DFT-PBEsol gives CoCu5 (P2/m) a density of states within about 0.4 eV of the Fermi level of 0.812 states/eV per atom, a spin polarisation near the Fermi level of -57.44 %, a highest zone-centre vibration of the computed cell of 277.4 cm⁻¹ and a largest spin moment on one atom of 1.249 μB.
DFT-r2SCAN gives Ti2NbZn (Cmmm) a volume of 16 Å³ per atom.
DFT-r2SCAN gives N2H8AtCl (F-43m) a static permittivity of 11.
DFT-PBEsol gives Pt4Rh6LiAu (I4/mmm) a density of 15.64 g/cm³, a mean distance to the nearest neighbour of 2.702 Å, a lattice constant a of 3.834 Å, a lattice constant c of 23.13 Å and a mean distance from the Rh site to its 12 nearest neighbours of 2.716 Å.